Computed values

tetragonal TiCo3Ir2Al2 (space group P-4m2) was studied in r²SCAN, where its magnitude of the Ti spin magnetic moment with spin-orbit coupling equals 0.19 μ_B, its magnitude of the Ir spin magnetic moment with spin-orbit coupling equals 0.19 μ_B and its total spin mag. moment incl. SO coupling equals 4.74 μB per formula unit.